First-principles data

DFT (LDA) gives ZnCd2STe2 (space group Imm2, no. 44) (+2% biaxial strain in the (001) plane, other dimensions held) a theoretical band gap of 0.48 eV.
r2SCAN+rVV10 predicts that KNa2SbBr6 (space group P4/m) has a m_e* of 0.19 m0.
PBE+D3(BJ) gives ordered Ta0.25Nb0.75S2 (space group P-6m2, no. 187) a formation enthalpy of -1.18 eV per atom.
DFT-PBEsol gives 2H-copper indium oxide (space group P6_3/mmc, no. 194) a crystallographic density D_x of 6.399 g/cm³, an average distance from each atom to its closest neighbor of 1.922 angstrom, a unit-cell edge length a of 3.300 angstrom, a unit-cell edge length c of 11.58 angstrom and an average In-site bond length (6 nearest neighbors) of 2.179 angstrom.
PET-OMAD-S (machine-learned potential) gives ScSbSe3 (space group R3m, no. 160) a formation enthalpy of -0.49 eV per atom.
DFT-PBEsol gives FeRbBr4 (space group P4/mmm, no. 123) a maximum site-projected spin moment of 3.503 μ_B.
DFT-PBEsol predicts that MgH4O2Cl2 (space group C2/m, no. 12) (+3.38% shear strain between [001] and [010]) has a theoretical band gap of 5.20 eV.
In the lab, unstrained TiO2 (anatase, I41/amd) shows a band gap of 3.2 eV (bulk value). GW (G0W0@PBEsol) gives anatase titania (+1% uniaxial strain along [110]) a theoretical band gap of 3.66 eV.
When W (Im-3m) is measured, the C44 is 153 GPa (single crystal), the Poisson's ratio is 0.284 (bcc, 293 K), the longitudinal speed of sound is 5.41 km/s (bulk (plate) velocity, drawn), the transverse speed of sound is 2.887 km/s (293 K) and the Debye temperature is 400 K (calorimetric, low-temperature limit). DFT-PBEsol gives W (space group Im-3m) a C44 of 145.7 GPa, a Poisson's ratio from the Hill-averaged bulk and shear moduli of 0.297, a polycrystalline P-wave velocity of 5.259 km s⁻¹, a polycrystalline transverse sound velocity of 2.825 km s⁻¹ and a Debye temperature from elastic constants of 376.2 K.
TPSS predicts that ordered Sc0.5Al0.5N (space group R-3m, no. 166) (remark: without LO-TO splitting) has a maximum zone-center phonon frequency (no LO-TO splitting) of 679 1/cm.
HSE06@PBE gives ordered In0.75Ga0.25Se (space group P3m1, no. 156) (-3% biaxial strain in the (0001) plane) a theoretical band gap of 1.56 eV.
DFT-PBEsol gives In2PAs (space group P-4m2) (at 2 GPa) a V/N of 25.8 Å3/atom.
DFT (LDA) predicts that Pb3Sn2S7 (space group I4/mmm) has a theoretical band gap of 0.00 eV.
DFT-PBEsol predicts that NdBC (space group I4mm, no. 107) (on the lattice of LaBC) has a DOS near E_F (about ±0.2 eV) of 1.605 states/eV per atom, an average v_F of 0.622 10⁵ m/s, a spin polarization ratio near the Fermi energy of 79.98 % and a maximum site-projected spin moment of 2.896 μ_B.
SevenNet-0 (machine-learned potential) predicts that cubic ZrO2 (space group Fm-3m) (at 2 GPa) has a minimum optical phonon frequency ω_min at the Γ point (imaginary modes negative) of 202.3 1/cm.
PET-OMat-S (machine-learned potential) predicts that Ge2Sb2Se5 (space group Cm, no. 8) has a V/N of 27.2 Å3/atom.
r2SCAN+rVV10 gives an isolated sheet of ordered W0.5Mo0.5S2 an EA of 4.23 eV.
GLLB-SC predicts that Ge3SiO8 (space group P2) (+0.5% biaxial strain in the (001) plane) has a m_e* of 0.31 m0.
PET-MAD-S 1.6 (machine-learned potential) gives K2HF (space group P4/mmm) (+2% biaxial strain in the (110) plane) a V/N of 20.8 Å3/atom.
DFT-PBE gives Ti2ZrNbSi4 (space group Pmmm, no. 47) a DOS near E_F (about ±0.2 eV) of 0.539 states/eV per atom.
HSE06@PBE predicts that BeNaKF4 (space group P6_3, no. 173) has a theoretical minimum direct energy gap of 8.540 eV.
PET-MAD-S 1.6 (machine-learned potential) gives ZrWN (space group Cm) a minimum optical phonon frequency ω_min at the Γ point (imaginary modes negative) of 90.35 1/cm.
CHGNet 0.3.0 (machine-learned potential) predicts that AlV4C3 MAX phase (+4.5% biaxial strain in the (0001) plane) has a strain-induced change in total energy of 35.52 meV per atom and a mean biaxial stress (tension positive) of 11.83 GPa.
DFT-PBEsol predicts that Ni2FeMnP2 (space group Pmn2_1, no. 31) (-1% biaxial strain in the (001) plane) has a theoretical band gap of 0.00 eV.
PBE+D3(BJ) predicts that Zn2NCl (space group P3m1, no. 156) (-1% biaxial strain in the (0001) plane) has a minimum optical phonon frequency ω_min at the Γ point (imaginary modes negative) of 69.50 1/cm.
hybrid DFT (HSE06) gives MnTiSr2O6 (space group P4/mmm, no. 123) (remark: not the ground state) a maximum site-projected spin moment of 2.790 μ_B.
PBE+U gives Sn2NiGd3 (space group Pnma, no. 62) a V/N of 26.4 Å3/atom.
DFT (LDA) predicts that InSbSe2 (space group I4/mcm, no. 140) has a V/N of 24.9 Å3/atom.
rigid-ion Morse (force field) gives ordered Si0.75Ge0.25O2 (space group Pmmm, no. 47) (+1.5% uniaxial strain along [100]) a strain-induced change in total energy of 2.350 meV per atom and a uniaxial stress σ (positive in tension) of 5.727 GPa.
SevenNet-0 (machine-learned potential) predicts that NbMoN2 (space group P-6m2) (+1% biaxial strain in the (0001) plane) has a strain-induced change in total energy of 2.798 meV per atom and a mean biaxial stress (tension positive) of 3.950 GPa.
r2SCAN+D3(BJ) predicts that Mg3SeTe2 (space group P3m1, no. 156) has a m_e* of 0.24 m0.
MACE-MPA-0 (machine-learned potential) gives PdPt2Ti (space group P4mm, no. 99) (on the lattice of TiCo2Pd) (remark: without LO-TO splitting) a maximum zone-center phonon frequency (no LO-TO splitting) of 322 1/cm.